With DFT (PBEsol), we obtain for rhombohedral ordered Zr0.5Ti0.5N (R-3m) (+0.8% isotropic strain within the (0001) plane) a mean atomic volume of 10.7 Å3/atom.
Calculations on orthorhombic Al3PAs2 (Cmc21) (uniaxially strained by -1.5% along [010]) with RPBE yield a calculated minimum direct band gap of 2.077 eV.